| formula | space group | case | method | remark | ionization energy [eV] |
|---|---|---|---|---|---|
| Tl2ReCl2Br4 | C2/m | (001) surface, 11.8 Å film | r²SCAN+rVV10 | not the ground state | 6.06 |
| TeSe2 | C2, monoclinic | freestanding sheet, 1L | HISS | - | 6.25 |
| Sn2Te5(100) surface | C2/m, monoclinic | film thickness 17.5 Å | DFT-r2SCAN | - | 4.80 |
| ZnSnBi2 | I-42d | (110) surface, 4.6 Å film | SG4 | - | 4.31 |
| BeZn3S2Se2 | R3m | (11-20) surface, 3.8 Å film | DFT-r2SCAN | - | 6.37 |
| BeAg2SnS4(100) surface | I-4, tetragonal | film thickness 8.4 Å | r²SCAN+D3(BJ) | - | 5.36 |
| aragonite CaCO3 | Pnma | (001) surface, 7.9 Å film | r²SCAN+D3(BJ) | - | 5.25 |
| In3Al2P3As2 | Imm2 | (100) surface, 4.1 Å film | sX-LDA | - | 5.64 |
| gallium niobate(110) surface | Pnc2, orthorhombic | film thickness 8.5 Å | DFT-HSE06 | - | 9.34 |
| scheelite-type CaMoO4 | I41/a | (001) surface, 11.3 Å film | DFT-PBEsol | - | 7.40 |
| Ca5MgS6(010) surface | C2/m, monoclinic | film thickness 17.7 Å | TASK | - | 4.41 |
| radium fluoride(111) surface | Fm-3m, cubic | film thickness 11.0 Å | DFT-r2SCAN | - | 7.34 |